| compound | space group | system | theory | remark | result |
|---|---|---|---|---|---|
| low quartz (silicon dioxide) | - | interstitial Si (Si_i), lowest-energy structure taken separately for each charge | HSE06 | not checked against measurements | ΔV_rel (q = +2, E_F = E_V) 17.8 Å^3; relaxation volume of the defect with charge +2, electron chemical potential at the CBM 51.4 Å^3; linear strain dependence of the formation energy under in-plane biaxial tension on (001), defect charge +2, Fermi level pinned at the valence band edge -84 meV/%; minimum ∂E_form/∂ε over orientations, uniaxial tension along [100] with lateral relaxation, charge state +2, Fermi level at E_v -95 meV/%; max ∂E_form/∂ε for [100] uniaxial stress, tension positive, maximum taken over orientations, charge state q = +2, ε_F = VBM 5 meV/% |
| a shorted capacitor of polar (Pca21) Hf0.5Zr0.5O2 (111) between Cu(111) electrodes | - | 6 cation planes thick, ordered alloy, fcc Cu strained to fit the film, abrupt single-domain model, polarization counted from cubic fluorite | r2SCAN+rVV10 | not checked against measurements; the electrode is strained by up to 5.7% | film-center-to-bulk ratio of out-of-plane polarization 95 % |
| the reactant complex of the gas-phase reaction Hf(CH3)2Cp2 + Si(OH)(CH3)(OSiH3)2 → Hf(OSi(CH3)(OSiH3)2)(CH3)2Cp + CpH | - | singlet; second reactant: a molecular model of a silanol beside a methyl; surface modeled: a low-k organosilicate | ωB97M-V//ωB97X-D3(BJ) | not checked against measurements | enthalpy minus the summed enthalpies of the isolated reactants, all at 298 K -27.9 kJ/mol |
| Cu | Fm-3m | Ti-C pair (Ti on Cu's site and interstitial C), 108-site supercell | RPBE on rescaled r2SCAN geometries | not checked against measurements; only an order of magnitude, with no vibrational entropy | log10 of the equilibrium association constant K = [XY]/([X][Y]) in dilute solution at 100 °C (pair and free-solute concentrations per host atom) 12.5; log10 of the equilibrium association constant K = [XY]/([X][Y]) in dilute solution at 400 °C (pair and free-solute concentrations per host atom) 7.3 |
| hexagonal ZnO (P63mc) with Lu substituting for 2.78% of the Zn atoms (1.2×10²¹ cm⁻³) | - | non-SOC calculation, ordered array of neutral impurities, host at its undoped r2SCAN lattice constants | r2SCAN | not checked against measurements | ε_F − ε_c for the undoped host with a jellium background at matched electron concentration 1.222 eV |
| the intermediate in the aqueous cleavage of the Si-O bond of Si(OH)F2-OSiH3 (a cluster model of SiO2) by F⁻ | - | no further explicit waters, etchant at 1 mol/L, associative path; at this point: adduct | B3LYP-D4/C-PCM | - | internuclear distance of the scissile Si–O bond to the leaving group 1.664 Å |
| W-doped β-Ga2O3 (C2/m, 4.17% of Ga sites substituted, 1.6×10²¹ cm⁻³) | - | periodic array of neutral dopants, site beside 6 O, at the undoped r2SCAN lattice, site symmetry m | r2SCAN | not checked against measurements | mean W nearest-neighbour bond length 2.086 Å; d_min(W–NN) 2.047 Å; length of the longest bond between tungsten and its nearest neighbours 2.127 Å; shift of W away from its nominal lattice site 0.02 Å; net magnetic moment per dopant 2.82 μ_B; mean undoped-host bond length at the substitution site 1.998 Å |
| MeSO3H adsorbed on amorphous Si3N4 with 4.3 NH2 and 4.3 NH per nm² | - | coverage 0.86 per nm², reacted: split into CH3SO3 (on Si) and H (on N), 1 O-H bond opened | HSE06-D3//r2SCAN+rVV10 | not checked against measurements; one small patch, and a learned potential made the glass; the surface is metastable, as it has a lower form; other products may be lower | E_ads for reactive adsorption from the gas phase (negative if exothermic) -1.93 eV |
| inward migration of atomic nitrogen at the (10-10) surface of ruthenium | - | N coverage 1.4 atoms/nm², from the most stable surface site to the most stable subsurface site up to 2.15 Å deep | BEEF-vdW + harmonic transition-state theory on rescaled rev-vdW-DF2 geometries and vibrations | - | decadic logarithm of the 200 °C rate coefficient in s⁻¹ -3.6; decadic logarithm of the 300 °C rate coefficient in s⁻¹ -0.7; decadic logarithm of the 400 °C rate coefficient in s⁻¹ 1.3 |
| TiN(111), with a full layer of O in the places of the next N, and H on one O in three | - | butylphosphonic acid adsorbed, 0.93 nm² cell | rev-vdW-DF2//r2SCAN+rVV10 | not checked against measurements | adsorption energy for molecular (undissociated) adsorption, negative if favorable -1.50 eV |
| gaseous Ta(CF3)F4 | - | - | PBE0-D3(BJ) | - | Ta-L bond length (L bound through C) 2.198 Å; shortest Ta-F distance, centre to ligand 1.836 Å; longest Ta-F bond length, centre to ligand 1.862 Å; IAO atomic charge at the Ta center 2.07 e; net Bader charge on the Ta center 3.08 e |
| Na adsorbed on free-standing monolayer 1T-PtSe2 | - | - | r2SCAN+rVV10 + SOC | depends on the cell's size; such values missed their lab check | donor level (+/0) above E_v 0.93 eV; donor level (+/0) below E_c 0.46 eV; ε(+1/0) − E_vac -4.82 eV; acceptor level (0/-) above E_v 1.67 eV; acceptor level (0/-) below E_c -0.27 eV; ε(0/-1) − E_vac -4.09 eV |
| hexagonal gallium(III) nitride | - | K at the Ga position (K_Ga), lowest-energy structure taken separately for each charge | r2SCAN | the spin is unsure; not checked against measurements | defect relaxation volume for q = 0 14.8 Å^3; rate of change of formation energy with (001) in-plane biaxial tensile strain at charge 0 -297 meV/%; lowest slope of formation energy vs. tensile strain among defect orientations, uniaxial stress along [100], charge 0 -100 meV/%; highest slope of formation energy vs. tensile strain among defect orientations, uniaxial stress along [100], charge 0 -100 meV/% |
| gas-phase reaction CoCp2 + Si(NH2)4 → Co(NHSi(NH2)3)Cp + CpH | - | second reactant: a molecular model of an amino group; surface modeled: silicon nitride | ωB97X-D3(BJ) | another of the model's groups binds in the highest saddle, which may lie too low | activation entropy at 298 K and 1 bar (from separated reactants, quartet path) -151.7 J/(mol K); zero-point contribution to the activation enthalpy (from separated reactants, quartet path) -9.8 kJ/mol |
| gas-phase dissociation CoCp(CO)(PH3) → Co(CO)(PH3) + Cp | - | - | PBE0-D3(BJ)//ωB97X-D3(BJ) | not checked against measurements | BDE at 0 K 3.25 eV |
| tetragonal (P42/nmc) HfO2 with Ti on 12.5% of the cation sites | - | clamped to the polar phase's (001) plane at +2% biaxial strain, in its own lowest orientation, one quasi-random Hf28Ti4O64 cell | LDA | not checked against measurements; the tetragonal cell is distorted, and is tetragonal only on average | smallest of the three pseudocubic lattice parameters 4.950 Å; middle pseudocubic lattice parameter 5.036 Å; max(a_pc, b_pc, c_pc) 5.259 Å |
| CsCl-type RuAl(110) with a thin melt-quenched SiO2 cap | - | layer atom density 39 per nm², sample mean (N = 2), simulation cell area 101 Å² | r2SCAN + Boltzmann transport | this method missed its lab check on pure metals; a learned potential made the layer | drift-momentum loss fraction 1 − p on electron scattering (specular = 0) 0.720; thickness-normalized surface resistivity contribution, Δρ·t per surface, thick film, current-direction average 7.85 μΩ cm nm; (ρ − ρ_bulk)·d per surface of a thick film, current parallel to [001] 4.34 μΩ cm nm; (ρ − ρ_bulk)·d per surface of a thick film, current parallel to [1-10] 11.37 μΩ cm nm |
| aqueous cleavage of the Si-N bond of Si(OSi(OH)3)(OH)2-NHSiH3 (a cluster model of nitride with silica on it) by acid hydrolysis with H3O⁺ | - | 1 M etchant, 3 more waters treated explicitly, associative channel | r2SCAN-D4/SMD//B3LYP-D4 | this method missed its lab check; ωB97M-V's Si-N barriers are far below those from measured etch rates | activation free energy at 25 °C (largest rise from the reactants or any earlier minimum) 34.1 kJ/mol; log10 k (Eyring, per bond, k in s⁻¹, 25 °C, 1 M etchant) 6.8 |
| Ta(HF)(NH)F* decomposition to Ta(NH)F* and HF* over the N-terminated (10-11) facet of epsilon-TaN | - | - | rev-vdW-DF2 | this method missed its lab check; freeing the products takes more than this barrier; a reactant or product has no intact minimum | activation barrier relative to the adsorbed reactant 0.37 eV |
| bare Mo(110) vs. amorphous Si3N4 (4.3 nm⁻² NH2, 4.3 nm⁻² NH) | - | initial uptake of bis(ethylbenzene)molybdenum after the inhibitor pyridine (100 Pa; a full layer wherever it stays), precursor gas at 10 Pa | transition-state theory on r2SCAN+rVV10 (no better than guessing on published processes) | this method missed its lab check on sticking probabilities; first steps on ideal surfaces, not a film's selectivity; one patch of a glass that a learned potential made; the slab has a lower form; this approach missed its lab check on selectivity; uptake on Mo(110) may be too high; uptake on Si3N4 is rough | orders of magnitude by which uptake on Mo(110) is faster than on Si3N4 at 150 °C 0.4; orders of magnitude by which uptake on Mo(110) is faster than on Si3N4 at 250 °C 0.5; orders of magnitude by which uptake on Mo(110) is faster than on Si3N4 at 350 °C 0.6 |
| Si-doped polar orthorhombic ZrO2 (Pca2₁) with Si on 6.25% of cation sites | - | (001)-oriented film at -1% epitaxial strain, biaxial, one Zr30Si2O64 special quasirandom structure, uniform switching through the Pbcm phase, oxygen ions passing through the cation planes | r2SCAN+rVV10 | not checked against measurements | switching barrier E_b 163.7 meV per formula unit; ΔE(reversed − initial), same dopant site occupancy 1.0 meV per formula unit; P_s along c (ΔP/2) 80.1 μC/cm² |
| aqueous-phase Si–N bond breaking by HF in silicon nitride modeled by the Si(NHSiH3)(NH2)2-NH2 cluster | - | 1 M etchant, 3 more waters treated explicitly, associative channel | PBE0-D3(BJ)/SMD//B3LYP-D4 | this method missed its lab check; ωB97M-V's Si-N barriers are far below those from measured etch rates | activation free energy at 25 °C (largest rise from the reactants or any earlier minimum) 20.3 kJ/mol; log10 k (Eyring, per bond, k in s⁻¹, 25 °C, 1 M etchant) 9.2 |
| F atom adsorbed on the clean W(110) surface | - | adsorbate density 0.88 nm^-2 | rev-vdW-DF2 | the same calculation in r2SCAN+rVV10 missed its lab check | adsorbate binding energy E_b (more negative = stronger binding) -5.08 eV; E_ad referenced to 0.5 F2 -3.90 eV |
| MgPd5P | P4/mmm | crystal structure from r2SCAN | HSE06 | - | ρλ along the a axis at constant λ 22.1 ×10⁻¹⁶ Ω m²; ρλ along the c axis at constant λ 14.7 ×10⁻¹⁶ Ω m²; ρ·λ (constant-MFP model, with ρ taken as 3/Tr σ) 18.9 ×10⁻¹⁶ Ω m² |